Computed values

1. V2O3F3 (P1): r²SCAN+U formation energy -2.66 eV per atom
2. tetragonal La₂NbRh₃As₄ (#115): DFT-r2SCAN formation energy -1.02 eV per atom